* Cs2Pu3O8(TeO3)2 in No. 2: r2SCAN+U magnetization M 0.29 Bohr magnetons per atom
* KReF5 in No. 15: HSE06 calculated smallest direct gap 3.28 eV
* LiClO4·3H2O in No. 186: r2SCAN+rVV10 second-order elastic constant C11 60.0 GPa, second-order elastic constant C12 24.5 GPa, second-order elastic constant C13 12.6 GPa, second-order elastic constant C33 35.3 GPa, second-order elastic constant C44 11.6 GPa
* Tl3PaTe4 in No. 65: r2SCAN+rVV10 mean atomic volume 36.0 Å3/atom